Neutral Bᵢ in CuYSi (Pmmm, #47) (24-atom host supercell, chemical potentials taken from the elemental phases) was studied in LDA (remark: doubtful: it includes the strain energy of another functional's geometry), where its defect formation energy equals 0.92 eV.